Computed values

[r2SCAN+rVV10] monoclinic ordered MgBr₀.₅I₁.₅ [#6], freestanding sheet, 1 layer: cleavage energy Ecl = 0.18 J/m^2
[PBEsol] trigonal RaGaAs(112̄0) [#156], 10.9 Å film: surface energy = 0.45 J/m^2
[r2SCAN+SOC] tetragonal ZrTa₂WC₄(1 0 0) [#119], 8.9 Å film (remark: doubtful: it includes the strain energy of another functional's geometry): surface energy = 1.47 J/m^2
[r2SCAN+D3(BJ)] trigonal HfTaSSe₃ [#156], neutral V_{Hf}, 24-atom cell: density of states N(E) averaged over approximately EF ± 0.4 eV = 0.602 states/eV per atom